DFT results

[vdW-DF-cx] Pb2RuSrO6 (001) [P21/c], 16.6 Å thin film: workfunction = 3.85 eV
[r²SCAN] CoTi6Se2 (10-10) [P-62m], 5.9 Å thin film: workfunction = 3.78 eV
[HSE] YHf4Ru5 [P4/mmm], (110) surface, 9.1 Å film: workfunction = 4.19 eV
[HSEsol] HfB (hafnium monoboride) [Cmcm], (001) surface plane, 11.2 Å thin film: workfunction = 3.29 eV
[r²SCAN] FeAsSe [P21/c], (010) surface, 8.7 Å film: workfunction = 4.71 eV
[r²SCAN] TaNb4Ge3 [I4/mcm], (101) surface, 9.1 Å film: workfunction = 4.12 eV
[MGGAC] Y3As2Bi (10-10) [P-3m1], 14.3 Å thin film: workfunction = 4.01 eV
[GGA-PBEsol] ZnFe4Hf5 (101) [P4/mmm], 12.2 Å thin film: workfunction = 4.08 eV
[LDA] NbTi2CN2 (001) [I4/mmm], 12.8 Å thin film: workfunction = 3.38 eV
[LDA] BiAu4Pd4, thin (100)-oriented layer, thickness ≈ 9 Å, indices referred to the ordered cell, Cd substituted for the outermost Au: workfunction = 4.53 eV
[HSE] GaCuY2 (110) [P4/mmm], 12.1 Å thin film: workfunction = 3.48 eV
[optB86b-vdW] Cu2Nb (101) [I4/mmm], 10.5 Å thin film: workfunction = 4.61 eV
[optPBE-vdW] Al4Cu3Ag2Ti (010) [Cm], 8.3 Å thin film: workfunction = 4.40 eV
[r2SCAN+SOC] Ti2Hf2Se7Te, neutral Se monovacancy (site 7 of 7) in a sheet, 36 atoms/cell (remark: doubtful): workfunction = 5.06 eV
[r2SCAN+rVV10] BiNi2S [Pmma], freestanding sheet, thickness 1 layer: workfunction = 4.28 eV
[LDA] ZnRhY (10-10) [P-62m], 18.3 Å thin film: workfunction = 3.34 eV